DFT results

| Crystal | System | Functional | Remark | Result |
|---|---|---|---|---|
| gas-phase reaction ReO3Me + HF → ReO3F + CH4 | - | transition-state theory on r2SCAN-D4//PBE0-D3(BJ) | not checked against measurements; the barrier from the reactants' complex may be much higher | decadic logarithm of the rate per molecule (s⁻¹) at T = 200 °C with 100 Pa of the co-reactant -9.1; decadic logarithm of the rate per molecule (s⁻¹) at T = 300 °C with 100 Pa of the co-reactant -7.1; decadic logarithm of the rate per molecule (s⁻¹) at T = 400 °C with 100 Pa of the co-reactant -5.6 |
| gas-phase reaction CoCp(cod) + NH3 → Co(NH2)(cod) + CpH | cod: 1,5-cyclooctadiene | transition-state theory on ωB97M(2)//PBE0-D3(BJ) | not checked against measurements; the saddle lies below the separated products; far from the other functionals; a ground state's spin is unsure; the products need a change of spin; the barrier from the reactants' complex may be much higher | decadic logarithm of the rate per molecule (s⁻¹) at T = 200 °C with 100 Pa of the co-reactant -29.4; decadic logarithm of the rate per molecule (s⁻¹) at T = 300 °C with 100 Pa of the co-reactant -22.5; decadic logarithm of the rate per molecule (s⁻¹) at T = 400 °C with 100 Pa of the co-reactant -18.3 |
| gas-phase reaction NbEt5 + NH3 → NbEt4(NH2) + C2H6 | - | transition-state theory on ωB97M-V//PBE0-D3(BJ) | not checked against measurements; the barrier from the reactants' complex may be much higher | decadic logarithm of the rate per molecule (s⁻¹) at T = 200 °C with 100 Pa of the co-reactant -4.1; decadic logarithm of the rate per molecule (s⁻¹) at T = 300 °C with 100 Pa of the co-reactant -3.0; decadic logarithm of the rate per molecule (s⁻¹) at T = 400 °C with 100 Pa of the co-reactant -2.2 |
| the gas-phase reaction SiHMe3 + HF → SiHMe2F + CH4 | - | transition-state theory on ωB97M-V//PBE0-D3(BJ) | not checked against measurements; the barrier from the reactants' complex may be much higher | decadic logarithm of the rate per molecule (s⁻¹) at T = 200 °C with 100 Pa of the co-reactant -13.1; decadic logarithm of the rate per molecule (s⁻¹) at T = 300 °C with 100 Pa of the co-reactant -10.3; decadic logarithm of the rate per molecule (s⁻¹) at T = 400 °C with 100 Pa of the co-reactant -8.3 |
| gas-phase reaction In(OEt)3 + H2S → In(OEt)2(SH) + EtOH | - | transition-state theory on PBE0-D3(BJ) | not checked against measurements; the reactants first form a complex; the barrier from the reactants' complex may be much higher; at the collision or kT/h limit | decadic logarithm of the rate per molecule (s⁻¹) at T = 200 °C with 100 Pa of the co-reactant 6.8 |
| gas-phase reaction Fe(iPr-amd)2 + NH3 → Fe(NH2)(iPr-amd) + HiPr-amd | iPr-amd: N,N'-diisopropylacetamidinato | transition-state theory on ωB97M-V//PBE0-D3(BJ) | not checked against measurements; the saddle lies below the separated products; the reactants first form a complex; the barrier from the reactants' complex may be much higher | decadic logarithm of the rate per molecule (s⁻¹) at T = 200 °C with 100 Pa of the co-reactant 0.9; decadic logarithm of the rate per molecule (s⁻¹) at T = 300 °C with 100 Pa of the co-reactant 2.6; decadic logarithm of the rate per molecule (s⁻¹) at T = 400 °C with 100 Pa of the co-reactant 2.5 |
| gas-phase reaction B(OEt)3 + H2S → B(OEt)2(SH) + EtOH | - | transition-state theory on CCSD(T)//PBE0-D3(BJ) | not checked against measurements; the barrier from the reactants' complex may be much higher | decadic logarithm of the rate per molecule (s⁻¹) at T = 200 °C with 100 Pa of the co-reactant -11.1; decadic logarithm of the rate per molecule (s⁻¹) at T = 300 °C with 100 Pa of the co-reactant -8.7; decadic logarithm of the rate per molecule (s⁻¹) at T = 400 °C with 100 Pa of the co-reactant -7.0 |
| gas-phase reaction Zr(OMe)4 + H2S → Zr(OMe)3(SH) + MeOH | - | transition-state theory on ωB97M-V//PBE0-D3(BJ) | not checked against measurements; the saddle lies below the separated products; the barrier from the reactants' complex may be much higher | decadic logarithm of the rate per molecule (s⁻¹) at T = 200 °C with 100 Pa of the co-reactant 1.0; decadic logarithm of the rate per molecule (s⁻¹) at T = 300 °C with 100 Pa of the co-reactant 1.4; decadic logarithm of the rate per molecule (s⁻¹) at T = 400 °C with 100 Pa of the co-reactant 1.7 |
| the gas-phase reaction AsH3 + H2O → AsH2(OH) + H2 | - | transition-state theory on ωB97M(2)//PBE0-D3(BJ) | not checked against measurements; the barrier from the reactants' complex may be much higher | decadic logarithm of the rate per molecule (s⁻¹) at T = 200 °C with 100 Pa of the co-reactant -24.8; decadic logarithm of the rate per molecule (s⁻¹) at T = 300 °C with 100 Pa of the co-reactant -19.9; decadic logarithm of the rate per molecule (s⁻¹) at T = 400 °C with 100 Pa of the co-reactant -16.4 |
| gas-phase reaction Ir(allyl)(CO)2 + NH3 → Ir(NH2)(CO)2 + propene | - | transition-state theory on ωB97M(2)//PBE0-D3(BJ) | not checked against measurements; the saddle lies below the separated products; the barrier from the reactants' complex may be much higher | decadic logarithm of the rate per molecule (s⁻¹) at T = 200 °C with 100 Pa of the co-reactant -5.1; decadic logarithm of the rate per molecule (s⁻¹) at T = 300 °C with 100 Pa of the co-reactant -3.8; decadic logarithm of the rate per molecule (s⁻¹) at T = 400 °C with 100 Pa of the co-reactant -2.8 |
| gas-phase reaction Ni(dmamp)2 + HF → NiF(dmamp) + Hdmamp | dmamp: 1-dimethylamino-2-methyl-2-propoxo | transition-state theory on r2SCAN-D4//PBE0-D3(BJ) | not checked against measurements; the saddle lies below the separated products; a ground state's spin is unsure; the program warned about an electronic state; the reactants first form a complex; the products need a change of spin; the barrier from the reactants' complex may be much higher | decadic logarithm of the rate per molecule (s⁻¹) at T = 200 °C with 100 Pa of the co-reactant 5.6; decadic logarithm of the rate per molecule (s⁻¹) at T = 300 °C with 100 Pa of the co-reactant 5.1; decadic logarithm of the rate per molecule (s⁻¹) at T = 400 °C with 100 Pa of the co-reactant 4.8 |
| gas-phase reaction Co(MeCp)2 + H2 → Co(MeCp)H + MeCpH | - | transition-state theory on ωB97M(2)//PBE0-D3(BJ) | not checked against measurements; the saddle lies below the separated products; far from the other functionals; a ground state's spin is unsure; the products need a change of spin; oxidative addition wasn't searched | decadic logarithm of the rate per molecule (s⁻¹) at T = 200 °C with 100 Pa of the co-reactant -21.2; decadic logarithm of the rate per molecule (s⁻¹) at T = 300 °C with 100 Pa of the co-reactant -15.6; decadic logarithm of the rate per molecule (s⁻¹) at T = 400 °C with 100 Pa of the co-reactant -11.7 |
| the gas-phase reaction Mg(EtCp)2 + HF → Mg(EtCp)F + EtCpH | - | transition-state theory on CCSD(T)//PBE0-D3(BJ) | not checked against measurements; the reactants first form a complex; the barrier from the reactants' complex may be much higher | decadic logarithm of the rate per molecule (s⁻¹) at T = 200 °C with 100 Pa of the co-reactant 5.1; decadic logarithm of the rate per molecule (s⁻¹) at T = 300 °C with 100 Pa of the co-reactant 4.7; decadic logarithm of the rate per molecule (s⁻¹) at T = 400 °C with 100 Pa of the co-reactant 4.5 |
| gas-phase reaction VBr4 + NH3 → VBr3(NH2) + HBr | - | transition-state theory on PBE0-D3(BJ)//ωB97M-V | not checked against measurements; the barrier from the reactants' complex may be much higher | decadic logarithm of the rate per molecule (s⁻¹) at T = 200 °C with 100 Pa of the co-reactant -3.4; decadic logarithm of the rate per molecule (s⁻¹) at T = 300 °C with 100 Pa of the co-reactant -2.3; decadic logarithm of the rate per molecule (s⁻¹) at T = 400 °C with 100 Pa of the co-reactant -1.5 |
| gas-phase reaction ZrCp(NMe2)3 + NH3 → Zr(NH2)(NMe2)3 + CpH | - | transition-state theory on CCSD(T)//PBE0-D3(BJ) | not checked against measurements; the barrier from the reactants' complex may be much higher | decadic logarithm of the rate per molecule (s⁻¹) at T = 200 °C with 100 Pa of the co-reactant -12.6; decadic logarithm of the rate per molecule (s⁻¹) at T = 300 °C with 100 Pa of the co-reactant -10.0; decadic logarithm of the rate per molecule (s⁻¹) at T = 400 °C with 100 Pa of the co-reactant -8.2 |
| the gas-phase reaction V(NMe2)4 + HF → VF(NMe2)3 + HNMe2 | - | transition-state theory on PBE0-D3(BJ) | not checked against measurements; the reactants first form a complex; the barrier from the reactants' complex may be much higher | decadic logarithm of the rate per molecule (s⁻¹) at T = 200 °C with 100 Pa of the co-reactant 6.4; decadic logarithm of the rate per molecule (s⁻¹) at T = 300 °C with 100 Pa of the co-reactant 5.7; decadic logarithm of the rate per molecule (s⁻¹) at T = 400 °C with 100 Pa of the co-reactant 5.3 |